Crystal	Space group	System	Functional	Unit-cell edge length a [Å]	b-axis length [Å]	Lattice parameter c [Å]	Average distance from the dopant site to its 2 nearest neighbors [Å]	per-atom volume change ΔV/V$_0$ [%]
Fr2Te3	Cc	As substituting for Te (5-fold site), 1 in 18	GGA-PBEsol	8.372	12.47	8.444	2.595	0.130